tetragonal Ac1 Cd2 Zn2 [I4/mmm, #139] by DFT-r2SCAN → B_0 62 GPa
triclinic Mn1 P5 Si3 [P1, #1] by DFT-r2SCAN → B_0 120 GPa
AgVTeO6 [Cc] by r2SCAN+U → B_0 115 GPa
monoclinic Ag4 P12 Zn1 [P2_1/c, #14] by DFT-r2SCAN → B_0 67 GPa
Sc2PdB3C3Bi [P3] by DFT-r2SCAN → B_0 119 GPa
monoclinic In8 N14 Sn3 Zn3 [P2_1, #4] by r2SCAN+rVV10 → B_0 148 GPa
trigonal La1 Mg2 N4 Ta1 [P3_121, #152] by DFT-PBEsol → B_0 105 GPa
Ni3ZnN [Cmcm] by DFT-r2SCAN → B_0 195 GPa
cubic Au2 Ca1 Sc1 [Fm-3m, #225] by DFT-PBEsol → B_0 86 GPa
Pb2TiVO6 [I4mm] by r2SCAN+U → B_0 70 GPa
tetragonal Ge1 S4 Zn2 [I-42m, #121] by DFT-r2SCAN → B_0 47 GPa
rhombohedral C5 Hf4 Ta2 [R-3m, #166] by r2SCAN+D4 → B_0 254 GPa
tetragonal H3 Li2 Pd2 [P4/mmm, #123] by DFT-r2SCAN → B_0 94 GPa
tetragonal Mo2 Si1 Tc1 [P4_2/mmc, #131] by DFT-r2SCAN → B_0 275 GPa
monoclinic Ca12 F20 Se3 [C2/m, #12] by DFT-r2SCAN → B_0 79 GPa
orthorhombic Ag1 Cd2 I1 Te2 [Cmc2_1, #36] by DFT-r2SCAN → B_0 35 GPa
tetragonal Be1 Ca1 O2 [I-42d, #122] by DFT-r2SCAN → B_0 137 GPa
cubic Al2 Be1 Se4 [Fd-3m, #227] by DFT-PBEsol → B_0 78 GPa
trigonal C2 Se1 Ti3 [P-3m1, #164] by DFT-PBEsol → B_0 196 GPa
hexagonal B2 Os1 W1 [P-6m2, #187] by DFT-r2SCAN → B_0 343 GPa
rhombohedral N9 S5 Y14 [R-3m, #166] by DFT-r2SCAN → B_0 135 GPa
Po3Se4 [P3121] by r2SCAN+rVV10 → B_0 32 GPa
hexagonal Al3 Be4 Si1 Y4 [P-6m2, #187] by DFT-r2SCAN → B_0 80 GPa
monoclinic B1 Cu1 S1 Se1 [Cc, #9] by DFT-r2SCAN → B_0 109 GPa